Simulation summary

crystal; method; valence offset (film less substrate) [eV]; conduction offset (film less substrate) [eV]
P21/m HfSe3(001) on P4/nmm LaOBr(001); r²SCAN+rVV10 with HSE06 band edges; 1.99; -2.21